Simulation summary

Ti3B4 (Immm)
functional: rev-vdW-DF2
nearest-neighbour B-B distance: 1.764 Å
shortest boron-titanium distance: 2.323 Å
nearest-neighbour Ti-Ti distance: 2.839 Å

(30-31)[1-210] symmetric tilt grain boundary in AlB2-type TiB2
functional: DFT-r2SCAN
closest B-B approach: 1.71 Å
shortest boron-titanium distance: 2.17 Å
closest Ti-Ti approach: 2.75 Å

cubic scandium dodecaboride
functional: rev-vdW-DF2
nearest-neighbour B-B distance: 1.685 Å
shortest boron-scandium distance: 2.747 Å

Co23B6 (Fm-3m)
functional: rev-vdW-DF2
remark: a lower electronic state may exist
nearest-neighbour B-B distance: 3.271 Å
shortest boron-cobalt distance: 2.058 Å
nearest-neighbour Co-Co distance: 2.333 Å

ruthenium diboride (Pmmn)
functional: rev-vdW-DF2
remark: has imaginary modes
nearest-neighbour B-B distance: 1.815 Å
shortest boron-ruthenium distance: 2.165 Å
nearest-neighbour Ru-Ru distance: 2.865 Å

RuB (P-6m2)
functional: rev-vdW-DF2
nearest-neighbour B-B distance: 2.854 Å
shortest boron-ruthenium distance: 2.182 Å
nearest-neighbour Ru-Ru distance: 2.854 Å